Simulation summary

P substituting for Co at the Σ5 (310)[001] symmetric tilt grain boundary in fluorite CoSi2, solute coverage of 1.12 nm⁻²
functional: DFT-r2SCAN
remark: a lower structure may exist
minimum P–Co separation: 2.25 angstrom
minimum P–Si separation: 2.38 angstrom
P solute Bader net charge: -0.74 e
Δδn (normal expansion, relative to clean GB): 0.02 angstrom

the reaction TiCpCl3* + Al(CH3)2Cl* → TiCpCl2* + Al(CH3)2Cl2* on Al-terminated γ-TiAl(110)
functional: harmonic transition-state theory on RPBE//rev-vdW-DF2
remark: may include the slab's own magnetism; the program warned about an electronic state; a lower minimum lies just before the saddle; only an estimate, as no saddle converged; further bonds break past the saddle
log10 of the forward rate coefficient in s⁻¹ per surface site at 200 °C, for unit coverages of the reactants: 1.7
log10 of the forward rate coefficient in s⁻¹ per surface site at 300 °C, for unit coverages of the reactants: 3.3
log10 of the forward rate coefficient in s⁻¹ per surface site at 400 °C, for unit coverages of the reactants: 4.5

reaction Mo(cyclo[C(CH2)CHCHCHCHCH])(PhMe)* → Mo(PhMe)* + cyclo[C(CH2)CHCHCHCHCH]* on Mo(110)
functional: harmonic transition-state theory on RPBE//rev-vdW-DF2
remark: the saddle has no imaginary mode on a rigid slab; the barrier may be far too high, as the path may not begin at the reactant's lowest pose
log10 of the forward rate constant in s⁻¹ at 200 °C: 1.5
log10 of the forward rate constant in s⁻¹ at 300 °C: 3.7
log10 of the forward rate constant in s⁻¹ at 400 °C: 5.2
log10 of the reverse rate coefficient in s⁻¹ per surface site at 300 °C, for unit coverages of the reacting species: -3.1

amorphous indium zinc oxide with an atomic In:Zn ratio of 1:1, Zn atom (with a share of the trapped electrons; neighbours O at 1.90, 1.94 and 1.97 Å; nearest metal Zn at 3.04 Å; 2.55 Å from the defect) at an O vacancy (charge 0; the missing O was bonded to 3 In and 1 Zn; nearest metals In at 2.0 Å, In at 2.4 Å, Zn at 2.6 Å, In at 2.8 Å and Zn at 3.4 Å)
functional: DFT-r2SCAN
remark: such values missed their lab check; a learned potential made the glass
⁶⁷Zn NQCC (C_Q): 44.7 MHz
asymmetry ηQ of the quadrupole coupling tensor: 0.33

low-density amorphous InGaZnO4 (5.53 g/cm³), Ga atom (bonded to 4 O; 3.36 Å from the defect) at interstitial H (charge -1; as H on metal; nearest metals Zn at 1.7 Å, In at 1.9 Å, Ga at 3.1 Å, Ga at 3.4 Å and Zn at 3.4 Å)
functional: DFT-r2SCAN
remark: not checked against measurements; a learned potential made the glass; usually not the lowest form at this charge; without the cell's charged background, about 0.2 eV higher per unit of positive charge; with the core hole its sign may differ
ΔEB(Ga 1s, initial state) with respect to the pristine-film Ga average: -0.07 eV
defect-induced initial-state shift in the Ga 1s binding energy of the same atom: -0.20 eV

L12 Pt3Sn (Pm-3m), at the r2SCAN equilibrium geometry
functional: DFT-PBEsol
remark: the lattice has imaginary phonons at 295 K in one or more functionals
Fermi velocity averaged over the Fermi surface: 3.41 ×10⁵ m/s

Ni adatom on Si-terminated NiSi2(111)
functional: rev-vdW-DF2
remark: this method missed its lab check
ΔEf (reference: Ni(s)): -0.28 eV

Cl_O defect in a TiN(111)/orthorhombic Hf0.5Zr0.5O2/TiN(111) capacitor, interface 1, 1.6 Å from the electrode's outermost plane, site bonded to 3 Ti and 1 Zr, 6.3×10¹³ /cm²
functional: LAK
remark: one site in one model; the defect moves or rebonds away from this site; the oxide holds a little charge at the Fermi level; only its sign was checked against measurements
shift in electron barrier height (positive if the EWF increases): -0.02 eV

Na (Im-3m), r2SCAN structure
functional: DFT-PBEsol
ρ₀λ figure of merit in the constant-mean-free-path approximation: 14.3 ×10⁻¹⁶ Ω m²

Sn on Mo's site beside a vacancy of S in free-standing monolayer 2H-MoS2
functional: rev-vdW-DF2
remark: a lower bound, as the guest's own compounds aren't counted; not checked against measurements
uncharged-defect formation energy (Mo-rich, μ_Sn from bulk α-Sn): 5.56 eV
uncharged-defect formation energy (S-rich, μ_Sn from bulk α-Sn): 4.23 eV

gaseous Rh(CO)(py), name: carbonyl(pyridine)rhodium
functional: ωB97M-V//ωB97X-D3(BJ)
remark: not checked against measurements; a ground state's spin is unsure
adiabatic ionization potential: 6.41 eV

elementary step Ir(CH2CHCH2)* + * → Ir* + CH2CHCH2* on Ir(211)
functional: harmonic transition-state theory on RPBE//rev-vdW-DF2
log10 of the forward rate constant in s⁻¹ at 200 °C: -0.1
log10 of the forward rate constant in s⁻¹ at 300 °C: 2.1
log10 of the forward rate constant in s⁻¹ at 400 °C: 3.7
log10 of the reverse rate coefficient in s⁻¹ per surface site at 300 °C, for unit coverages of the reacting species: 1.0